Simulation summary

Q: What does PBE0-D3(BJ)//ωB97X-D3(BJ) give for SiH₂ClOCH₃ + CH₃OH → SiH₂(OCH₃)₂ + HCl (gas-phase protonolysis)?
A: The reaction enthalpy ΔH_r (298 K) is -2.2 kJ/mol.